Simulation summary

Calculations on tetragonal Pt-Co-Al compound Pt4CoAl5 (P4/mmm, tetragonal) with mBEEF yield a density of states within about 0.2 eV of the Fermi level of 0.385 states/eV per atom, a spin polarisation near the Fermi level of -4.72 % and a largest spin moment on one atom of 0.998 μB.
Calculations on CrTi3C2N2 (P3m1) (on the lattice of CrMo3C2N2) with HISS+SOC yield a density of states within about 0.2 eV of the Fermi level of 0.251 states/eV per atom.
Calculations on B11 TiCu (+0.75% shear deformation between [001] and [100]) with HSE06 yield a density of states within about 0.2 eV of the Fermi level of 0.438 states/eV per atom, a mean Fermi velocity of 4.764 10⁵ m/s, an energy relative to the unstrained cell of 0.239 meV/atom and a shear stress of 0.642 GPa.
With AM05, we obtain for rhombohedral Ba-Ni compound BaNi3 (R-3m, rhombohedral) (-1.5% (0001) biaxial strain) a density of states within about 0.2 eV of the Fermi level of 0.960 states/eV per atom and a mean Fermi velocity of 2.661 10⁵ m/s.
Calculations on tetragonal Rh-Ni compound RhNi4 (I4/mmm, tetragonal) with r2SCAN yield a density of states within about 0.2 eV of the Fermi level of 1.124 states/eV per atom, a spin polarisation near the Fermi level of -69.76 %, a shear modulus (Hill average) of 109.3 GPa, a Young's modulus (Hill average) of 281.8 GPa, an elastic constant C11 of 385.0 GPa and an elastic constant C12 of 116.8 GPa.
Calculations on PdPt2PTe (P21/m) with r2SCAN yield a density of states within about 0.2 eV of the Fermi level of 0.409 states/eV per atom.
With SG4, we obtain for monoclinic Ba2C2I (C2/c, monoclinic) a density of states within about 0.2 eV of the Fermi level of 0.460 states/eV per atom.
Calculations on tetragonal Ba2IrRhAs2F2 (P-4m2, tetragonal) with rev-vdW-DF2 yield a density of states within about 0.2 eV of the Fermi level of 0.523 states/eV per atom.
Calculations on orthorhombic In3AlN2Sb2 (Pmm2, orthorhombic) with SCAN yield a density of states within about 0.2 eV of the Fermi level of 0.281 states/eV per atom.
Calculations on trigonal V-Ru compound V2Ru (P-3m1, trigonal) with r2SCAN+rVV10 yield a density of states within about 0.2 eV of the Fermi level of 0.515 states/eV per atom.
With r2SCAN, we obtain for rhombohedral Ba-La-Cu compound BaLa2Cu (R-3m, rhombohedral) a density of states within about 0.2 eV of the Fermi level of 1.513 states/eV per atom and a mean Fermi velocity of 1.896 10⁵ m/s.
Calculations on rhombohedral CaYB2S6 (R-3, rhombohedral) (P = 0.5 GPa) with TM yield a density of states within about 0.2 eV of the Fermi level of 0.714 states/eV per atom.
Calculations on Sr4Ga3Ge (Pmm2) with vdW-DF2 yield a density of states within about 0.2 eV of the Fermi level of 0.747 states/eV per atom.
With r2SCAN, we obtain for Ta5Ru (C2/m) (-0.5% biaxial strain in the (001) plane) a density of states within about 0.2 eV of the Fermi level of 0.679 states/eV per atom, an energy relative to the unstrained cell of 1.097 meV/atom and a mean in-plane stress, positive in tension of -1.871 GPa.
Calculations on LaTi2FeO6 (R3) with LDA+U yield a density of states within about 0.2 eV of the Fermi level of 0.629 states/eV per atom, a spin polarisation near the Fermi level of -63.95 % and a largest spin moment on one atom of 3.511 μB.
Calculations on Mn2CrSi (I4/mmm) with PBEsol+SOC (remark: doubtful) yield a density of states within about 0.2 eV of the Fermi level of 1.092 states/eV per atom, a largest spin moment on one atom of 1.694 μB and a largest orbital moment on one atom, in size of 0.007 μB.